DFT results

Nb3Rh2As2 (niobium rhodium arsenide) in P21/m, no. 11
functional: r2SCAN+rVV10
mass per unit volume: 9.56 g/cc
decomposition energy (negative if stable): 70 meV per atom
energy of cohesion: 6.08 eV/atom
D(E_F): 0.54 per eV per atom

Sr2IrSiSe6 in P21, no. 4
functional: DFT-r2SCAN
decomposition energy (negative if stable): 56 meV per atom

CaMoC2 (calcium molybdenum carbide) in I-42d, no. 122
functional: a learned potential, on a structure that the potential relaxed and DFT didn't
volume of the MLFF-optimized structure without DFT optimization: 16.07 Å3/atom
MLFF formation energy E_form of the MLFF-optimised structure without DFT re-optimisation: 0.326 eV/atom
machine-learned force field energy above the hull of competing phases (MLFF-optimised geometry, not optimised by DFT): 528 meV per atom

TiTa2O7 (titanium tantalum oxide) in P21/c, no. 14, non-spin-polarized
functional: r2SCAN+rVV10
computed smallest direct gap: 2.71 eV

Li5Co5Fe2Al2O14 in P2/m
functional: r2SCAN+U
maximum local magnetic moment: 3.94 μB
magnetization: 0.00 T
energy advantage of parallel spin alignment over the best alternative arrangement: -71 meV per magnetic atom

LaBiRuO5 in P-1
functional: r2SCAN+rVV10
cell volume per atom: 14 Å3/atom

Mn2Ga3 intermetallic in P4/mmm, no. 123
functional: DFT-r2SCAN
ΔH_f: -0.2 eV/atom

Ag2InAlO4 in P312
functional: DFT-r2SCAN
magnetization M: 0.0 Bohr magnetons per atom

YNiCoO4 (yttrium nickel cobalt oxide) in P-1, no. 2
functional: r2SCAN+U
computed smallest direct gap: 2.35 eV

Lu2Ta5V3Fe20 intermetallic in I-4m2, no. 119
functional: DFT-r2SCAN
decomposition energy (negative if stable): 63 meV per atom
D(E_F): 0.87 per eV per atom

Ag3HgGaTe4 (silver mercury gallium telluride) in P-43m, no. 215
functional: r2SCAN+rVV10
ΔH_f: 0.0 eV/atom

Ni2Cu7Ge3P10 in P1, no. 1, non-spin-polarized
functional: r2SCAN+rVV10
cell volume per atom: 16 Å3/atom